Within SevenNet-l3i5+D3(BJ) (machine-learned potential), orthorhombic NiPt2Ti3Si3 (Imm2, No. 44) (remark: without LO-TO splitting) is found to have a highest-frequency Γ mode without LO–TO splitting of 361 cm⁻¹.
Within BEEF-vdW, Fe_Al in B1 AlN (1 out of 16) (remark: doubtful: it includes the strain energy of another functional's geometry) is found to have an energy of substitution of 4.14 eV.
Within rev-vdW-DF2, monoclinic Ga3AlTeS2Se (Cm, No. 8) is found to have a cell volume per atom of 24.8 Å3/atom.
Within HSE12, tetragonal Al2Os (I4/mmm, No. 139) is found to have a theoretical band gap Eg of 1.26 eV.
I_Se (site 2 of 5) in trigonal Sn4S3Se5 (P3m1, No. 156) (1 out of 15) was studied in HSE06+D3(BJ) (remark: doubtful: it includes the strain energy of another functional's geometry), where its energy of substitution equals 0.30 eV.
Within DFT (r2SCAN), the (001) surface of TiCu4 (Pnma) (19.2 Å film) is found to have a density of electronic states g(E) within roughly 0.2 eV on either side of the Fermi level of 0.486 states/eV per atom.
A (11-20) slab of rhombohedral CrRbSe2 (R-3m, No. 166) (t_film = 5.7 Å) was studied in mBEEF, where its net spin moment equals 0.75 μB per atom.
Within DFT (PBEsol), S substituting for I (5-fold site) in Ba4PoI4 (C2/m) (1 in 12) is found to have a density of electronic states g(E) within roughly 0.4 eV on either side of the Fermi level of 0.435 states/eV per atom.
A (100) slab of tetragonal AlGaBaTe4 (P4/nbm, No. 125) (t_film = 16.8 Å) was studied in DFT (LDA), where its E_vac − E_VBM equals 5.50 eV.
Within HISS, a (10-11) slab of trigonal Co2HfP2 (P-3m1, No. 164) (t_film = 13.9 Å) is found to have a density of electronic states g(E) within roughly 0.2 eV on either side of the Fermi level of 0.387 states/eV per atom.
Within HSEsol, In3Al2P3Sb2 (Cm) is found to have an electron band mass of 0.10 mₑ.
Within DFT (PBEsol), Va_Mo^{×} in cubic MoV4Zr (F-43m, No. 216) (supercell size: 24 atoms, reference: pure elements) is found to have a defect formation enthalpy ΔHf of 4.87 eV.
Within HISS, a (010) slab of monoclinic Cd2Mg2STe3 (Cm, No. 8) (t_film = 11.1 Å) is found to have a theoretical band gap Eg of 3.00 eV.
Within DFT (r2SCAN), As_Cu in cubic Cu3N (Pm-3m, No. 221) (1 out of 24) is found to have a lattice constant a of 3.813 Å, an average nearest-neighbor distance at the 2-coordinate dopant site of 2.112 Å and a volume change per atom of 1.901 %.
trigonal Co7Rh5 (P3m1, No. 156) was studied in vdW-DF-cx, where its density of electronic states g(E) within roughly 0.4 eV on either side of the Fermi level equals 1.269 states/eV per atom, its spin polarisation in the vicinity of the Fermi level equals -11.56 % and its largest atomic spin magnetic moment equals 1.838 μB.
Within hybrid DFT (HSE06), Sb_Br^{×} in cubic Ca3SbBr3 (Pm-3m, No. 221) (28 atoms/cell) (remark: doubtful) is found to have a theoretical largest energy gap near the Fermi level of 0.871 eV.
A (100) slab of orthorhombic Ag2GeS3 (Imm2, No. 44) (t_film = 7.6 Å) was studied in mBEEF, where its E_vac − E_VBM equals 6.04 eV.
Within SevenNet-0+D3(BJ) (machine-learned potential), rhombohedral Nb2LiKO6 (R3, No. 146) is found to have a formation energy of -2.48 eV per atom.
An ultrathin sheet of rhombohedral ZrNa2Cl6 (R-3, No. 148) (thickness of 4 layers) was studied in DFT (LDA), where its theoretical band gap Eg equals 3.52 eV.
Vac_Zn^{×} in tetragonal Zn2AgZr3 (P4/mmm, No. 123) (24 atoms/cell) was studied in hybrid DFT (HSE06), where its density of electronic states g(E) within roughly 0.4 eV on either side of the Fermi level equals 0.631 states/eV per atom.
Within DFT (r2SCAN), Ba5Ta4O15 (P-3m1) is found to have an electron band mass of 0.92 mₑ.
Within DFT (LDA), a vanadium-on-molybdenum substitution in 2H-MoSe2 (P63/mmc, No. 194) (25% V doping) (remark: doubtful: the moment doesn't fit the electron count, so bands are partly filled on this k-mesh) is found to have a total magnetic moment per cell of 0.744 μB and a largest atomic spin magnetic moment of 0.680 μB.
The (10-10) surface of HfZr2C3 (P-3m1) (8.5 Å film) was studied in TM, where its density of electronic states g(E) within roughly 0.2 eV on either side of the Fermi level equals 0.579 states/eV per atom.
orthorhombic CoVAs (Pnma, No. 62) was studied in PBEsol+SOC, where its net spin moment equals 0.26 μB per atom.